Simulation summary

Within LDA+U, $\mathrm{Mo_{Cu}}$ in tetragonal spinel GeCu$_2$O$_4$ (1/8 substitution) (remark: doubtful: the moment doesn't fit the electron count, so bands are partly filled on this k-mesh) is found to have a net magnetic moment of the simulation cell (spin only) of 2.03 μ_B and a highest spin magnetic moment among all atomic sites of 1.735 μ_B.